Computed values

When a N–N defect pair (N_O–N_O) in rutile stannic oxide (No. 136) (charge +2, C1 symmetry, local vibrational mode: the only one, mainly a stretch of N-N) is calculated with r2SCAN (remark: its lab check passed, but had no case like this), the change in harmonic vibrational wavenumber upon ¹⁵N labeling of both ¹⁴N atoms in the defect is -44.7 cm-1.
We ran r2SCAN on the nearest metal to an H on metal at an O vacancy holding two H (charge 0) in a-Ga2O3 (remark: such values missed their lab check; a learned potential made the glass) and found that its mean abs(C_Q) of ⁷¹Ga for 16 sites with Ga as that atom is 21.8 MHz, its absolute ⁷¹Ga C_Q (lowest of 16 sites where that metal is Ga) is 4.6 MHz, its largest absolute ⁷¹Ga NQCC (C_Q) across 16 sites where that atom is Ga is 40.3 MHz, its 1σ spread in the absolute ⁷¹Ga quadrupole coupling constant C_Q across 16 sites where the atom is Ga is 10.4 MHz, its mean ⁷¹Ga NQCC magnitude C_Q, averaged over the 7 sites bonded to 3 O and 1 H is 22.1 MHz and its mean ⁷¹Ga NQCC magnitude C_Q, averaged over the 7 sites bonded to 4 O and 1 H is 23.6 MHz.